First-principles data

Compound	Symmetry	Functional	Formation energy [eV/atom]
Li2MgTiO4	Pc	r²SCAN	-2.85